D03 Mg3La, r2SCAN lattice parameters and atomic positions
functional: r²SCAN + Boltzmann transport with a constant mean free path
remark: this method missed its lab check
ordinary Hall coefficient R_0 in the weak-field limit at 295 K (negative for electron-like carriers): -2.01 ×10⁻¹⁰ m³/C

hydroxylated monoclinic HfO2(001), with 7.6 bridging OH per nm², reaction O-H* + O-MoO2Cl* → (O)2MoO2* + HCl (later ligand exchange; following O-H* + MoO2Cl2 → O-MoO2Cl* + HCl; the grafted Mo is bonded to two O and one OH of the surface), 1.06 nm² cell
functional: RPBE//r²SCAN+rVV10
remark: r2SCAN+rVV10 missed its lab check on barriers; a lower path may exist; the products lie above the transition state; the saddle covers only part of the step
barrier height: 0.73 eV
overall energy barrier including desorption (largest rise from any state to a later one): 0.95 eV

H(ads) on CoSi2(111) (Si termination, Cl precoverage 8.1 nm⁻²), supercell area of 1.12 nm²
functional: optB88-vdW//rev-vdW-DF2
remark: the same calculation in rev-vdW-DF2 missed its lab check on clean surfaces; the surface itself rearranges
energy of formation from H2(g): -0.10 eV
change in adsorption energy relative to the clean surface (positive = weaker binding): 0.20 eV

F-43m InAs containing 5.6×10²⁰ cm⁻³ of Sn_In defects (3.12% of In sites), dopants: neutral and periodic, lattice: undoped r2SCAN+rVV10, site symmetry: -43m
functional: DFT (r2SCAN)
remark: not checked against measurements
average bond length around Sn: 2.649 Å
Sn displacement from the substitutional site: 0.00 Å
average distance from the original host atom to its nearest neighbors before substitution: 2.634 Å

amorphous In-Ga-Zn oxide (In:Ga:Zn = 1:4:1), O atom (bonded to 1 In and 2 Ga; 3.70 Å from the defect) at an O vacancy (charge +2; the missing O was bonded to 2 In and 1 Ga; nearest metals Ga at 2.2 Å, In at 2.5 Å, In at 2.6 Å, Ga at 3.1 Å and In at 3.4 Å)
functional: HSE06 on r²SCAN geometries
remark: such values missed their lab check; a learned potential made the glass
C_Q (e²qQ/h) of ¹⁷O: 6.70 MHz

Si–Si bond breaking by HF attack on Si(SiH3)2(OH)-SiH3 in water (cluster model for Si), extra explicit waters: 6, etchant: 1 M, mechanism: associative
functional: r²SCAN-D4/SMD//B3LYP-D4
remark: this method missed its lab check
ΔG_RC relative to isolated reactants (T = 25 °C): 19.4 kJ mol⁻¹
G_rel of the 1st TS (forming Si–F bond, 25 °C, zero at separated reactants): 54.4 kJ mol⁻¹
ΔG of the first intermediate (adduct) vs. separated reactants at 25 °C: 47.6 kJ mol⁻¹
ΔG(separated reactants → TS2) for Si–Si bond cleavage at 25 °C: 93.6 kJ mol⁻¹
relative Gibbs energy ΔG of INT2 (bond cleaved, incoming group bound to the central atom, 25 °C, separated reactants as zero): 76.8 kJ mol⁻¹
Gibbs free energy of the product complex relative to the separated reactants at 25 °C: -67.8 kJ mol⁻¹

formation of AlH* and CH3CH(CH3)O* from AlH(CH3CH(CH3)O)* on the Al3Ti(110) surface terminated by Al atoms
functional: rev-vdW-DF2
remark: this method missed its lab check; the saddle has no imaginary mode on a rigid slab
activation energy from the adsorbed reactant: 0.53 eV

H_i defect in amorphous In-Ga oxide, cation ratio In:Ga = 1:1, realization no. 6 of the 180-atom cell
functional: hybrid DFT (HSE06)
remark: a learned potential made the glass; not checked against measurements; the RPA puts such levels lower in energy
conduction band minimum minus the (+1/-1) transition level from the lowest formation energy over sites in each charge state (only the hydride included for -1): -0.99 eV
E_CBM − ε(+1/-1), each charge state in its own ground-state site: -0.71 eV

La–Ir pair (neutral atoms, isolated), state: lowest found, energy reference: free atoms
functional: scalar-relativistic Hartree-Fock
remark: not checked against measurements; lacks spin-orbit coupling, which matters here
interatomic potential at 1.8 Å: 3.868 eV
interatomic potential at 2 Å: -0.075 eV

decomposition of surface-bound WO2Cl to surface-bound WOCl and oxygen adatom on W(110)
functional: optB88-vdW//rev-vdW-DF2
remark: the same calculation in rev-vdW-DF2 missed its lab check
activation energy from the adsorbed reactant: 0.14 eV

decomposition of surface-bound Al(CH3)3Cl to surface-bound Al(CH3)3 and chlorine adatom on Mo(111)
functional: optB88-vdW//rev-vdW-DF2
remark: this method puts whole depositions too far uphill
reaction energy at infinite separation of the adsorbed species: -1.48 eV

reaction [Cd(H2O)7]²⁺ + NH2OH ⇌ [Cd(NH2OH)(H2O)5]²⁺ + 2 H2O in aqueous solution, ligand, in any protonation state: hydroxylamine
functional: PBE0-D3(BJ)/SMD//B3LYP-D4 with no outer waters
remark: the same calculation in ωB97M-V/SMD missed its lab check; the method's mean absolute error on like measurements is 8.8 log units
log10 of the complex formation constant at 25 °C: 3.8

HF2⁻-induced splitting of SiF3-OSi(OSiH3)3 (SiO2 model cluster) at its Si–O bond under aqueous conditions, extra explicit waters: 3, etchant: 1 M, mechanism: associative
functional: ωB97M-V/SMD//B3LYP-D4
remark: this method missed its lab check; in ωB97M-V/SMD it lies below a neighboring minimum, so is no barrier from that side
ΔG‡ for H transfer via TS3 measured from the separated reactants at 25 °C: -48.4 kJ mol⁻¹

perovskite SrTiO3 with 3 Ba for Sr in 4 formula units, lowest arrangement found, (001) film clamped to the lattice of SrVO3, space group P4mm, pseudocubic axes a ≤ b, single domain at 0 K and fixed strain
functional: DFT (LDA)
remark: the same calculation in r2SCAN+rVV10 missed its lab check; functionals give different forms of the perovskite cell; for one orientation of the dopants; the cell is polar, so this may be a frozen ferroelectric's response; omits the quantum motion that keeps real SrTiO3 non-polar
⟨ε_s⟩: 39.3
out-of-plane static κ: 20.9
static relative permittivity along the a axis: 48.6
static ε_r along b: 48.6
c-axis static dielectric constant: 20.9

the aqueous equilibrium [Cr(H2O)6]³⁺ + C2H3N3 ⇌ [Cr(C2H3N3)(H2O)5]³⁺ + H2O, ligand, in any protonation state: 1,2,4-triazole
functional: ωB97M-V/C-PCM//B3LYP-D4 with no outer waters
remark: the same calculation in ωB97M-V/SMD missed its lab check
log10 of the complex formation constant at 25 °C: 6.6

gaseous ZnHF
functional: PBE0-D3(BJ)
Zn-L bond length (L bound through H): 1.488 Å
Zn-L bond length (L bound through F): 1.737 Å
IAO net atomic charge on the central zinc atom: 1.24 e
Bader partial charge on the Zn centre: 1.00 e

CH3CHC/Rh(211) adsorption system
functional: rev-vdW-DF2
shortest C–Rh bond length between adsorbate and surface: 2.00 Å
longest C-C bond length in the adsorbate: 1.52 Å
longest carbon-hydrogen bond length in the adsorbate: 1.12 Å

gaseous GaH(OH)2, name: hydridodihydroxogallium
functional: ωB97X-D3(BJ)
energy of zero-point vibrations: 0.934 eV
harmonic frequency of the softest vibrational mode: 194 cm⁻¹
highest vibrational frequency in the harmonic approximation: 3917 cm⁻¹

third transition state in the aqueous cleavage of the P-O bond of PO(OH)2-OPO(OH)2 (a cluster model of phosphosilicate glass) by HF, 3 further explicit waters, etchant at 1 mol/L, associative path; at this point: P-O breaks and H transfer
functional: B3LYP-D4/C-PCM
P–O(leaving group) distance: 2.157 Å
abs(ν_imag): 232 cm⁻¹

the reaction CH2CCH2* → CH2CCH* + H* on Al-terminated RuAl(100)
functional: optB88-vdW//rev-vdW-DF2
remark: the same calculation in rev-vdW-DF2 missed its lab check
activation energy from the adsorbed reactant: 1.30 eV
E_TS − E(gas-phase reactant): -0.52 eV

MeCHO adsorbed on Si(100)-(2×1), with one OH and one H on each dimer, and every OH on the same side of the row, coverage 0.85 per nm², reacted: its O on 1 Si, 1 of its C on 1 Si, inserted into a surface bond, and in the surface 1 Si-Si bond opened
functional: RPBE-D3//r²SCAN+rVV10
remark: not checked against measurements; other products may be lower
E_ads for reactive adsorption from the gas phase (negative if exothermic): -1.31 eV

SiHI* → SiH* + I* on Ni/Si-terminated NiSi(111)
functional: optB88-vdW//rev-vdW-DF2
remark: not checked against measurements
reaction energy at infinite separation of the adsorbed species: -0.82 eV

gas-phase reaction WO2I2 + NH3 → WO2I(NH2) + HI
functional: r²SCAN-D4//PBE0-D3(BJ)
remark: not checked against measurements; the barrier from the reactants' complex may be much higher
apparent enthalpy barrier of the single step at 298 K, relative to infinitely separated reactants: 56.0 kJ mol⁻¹

wurtzite-type AlN with In substituting 16.7% of the cations in c-axis-oriented columns, Al40In8N48 cell at zero stress, uniform ferroelectric switching through the h-BN-like structure
functional: DFT-PBEsol
remark: not checked against measurements
ΔE_sw (switching barrier): 294.6 meV per formula unit
total energy change on polarization reversal with the dopant configuration frozen: 0.0 meV per formula unit
ferroelectric polarization P_s along c, half of the total reversal 2P_s: 128.9 μC cm⁻²

cerium-doped ZrO2 in the polar Pca2_1 phase, Ce on 6.25% of cation sites, Zr30Ce2O64 SQS (one configuration), (001) film strained biaxially by 0%, collective polarization reversal with role reversal of polar and spacer layers
functional: DFT (LDA)
remark: the same calculation in r2SCAN+rVV10 missed its lab check; real films switch at far lower fields
intrinsic coercive field for forward switching, from the steepest slope of the energy path: 8.3 MV/cm
backward intrinsic coercive field (maximum-slope estimate from the switching path): 8.1 MV/cm

O interstitial in an W(110)-electroded amorphous HfO2 stack, 2.2 Å from the terminating plane of the electrode at interface 2, density per area 8.8×10¹³ cm⁻²
functional: DFT (r2SCAN)
remark: one site in one model; includes another atom's leaving its site; includes a wider rearrangement of the stack; another form of the defect shifts it differently; only its sign was checked against measurements
electron barrier shift (positive for an increase in effective work function): 0.12 eV

the gas-phase dissociation Co(CO)3(NO) → Co(CO)2(NO) + CO
functional: r²SCAN-D4//ωB97X-D3(BJ)
remark: not checked against measurements
bond cleavage energy at 0 K: 1.93 eV

[PO(OH)3] dissolved in water, T-4 geometry, singlet spin state
functional: ωB97M-V/SMD//B3LYP-D4 with no outer waters
IAO charge on P: 2.28 e
IAO charge per coordinated OH group (avg.): -0.40 e
q_IAO(O_oxo): -1.07 e
partial charge on the most positive H atom from intrinsic atomic orbital analysis: 0.447 e

gaseous P(vinyl)⁻, doublet, rearranged, anion of: vinylphosphorus
functional: ωB97X-D3(BJ)
closest P-C distance: 1.777 Å

gaseous AlEtCl, name: chloro(ethyl)aluminium
functional: ωB97M-V without VV10//ωB97X-D3(BJ)
remark: not checked against measurements
mean static electronic polarisability: 11.5 Å³

bare Ru(0001) slab, inhibitor layer of butanoic acid (bound by nPrCOOH → C4H7O2* + ½ H2), 0.6 molecules per nm² in a 1.57 nm² surface cell
functional: r²SCAN+rVV10
θ_vdW: 0.17
diameter of the widest gap between adsorbed molecules: 9.6 Å
⟨z_top⟩ of the adsorbed molecules relative to the surface: 5.5 Å

MoF4 adsorbate on the silicon-terminated (112) face of tetragonal-phase MoSi2
functional: rev-vdW-DF2
remark: some starts fell apart, so it may be short-lived
minimum Mo-Mo bond length between adsorbate and surface: 2.68 Å
shortest Mo–Si bond length between adsorbate and surface: 2.82 Å
shortest F–Si bond length between adsorbate and surface: 1.74 Å
longest molybdenum-fluorine bond length in the adsorbate: 2.17 Å